barium gallium silicide (Ba$_{2}$Ga$_{3}$Si) in Fmmm, substitutional As on the Si site, 1/4 substitution by optB88-vdW => electronic DOS in a window of about ±0.4 eV centered on the Fermi energy 0.445 states/eV per atom
hafnium zirconium nickel silicide (Hf$_{2}$ZrNi$_{2}$Si$_{3}$) in C2/m, substitutional Pd on the Ni site (site 1 of 2), 1/12 substitution by HSE12s => electronic DOS in a window of about ±0.4 eV centered on the Fermi energy 0.371 states/eV per atom
Ta2W3C5 in P-6m2, Nb substituting for Ta, 25% Nb by r2SCAN => electronic DOS in a window of about ±0.4 eV centered on the Fermi energy 0.403 states/eV per atom
hafnium iridium antimonide (Hf$_{6}$IrSb$_{2}$) in P31m, neutral Ir on the Hf site (14-fold site), 27 atoms per supercell by PBEsol => electronic DOS in a window of about ±0.4 eV centered on the Fermi energy 0.661 states/eV per atom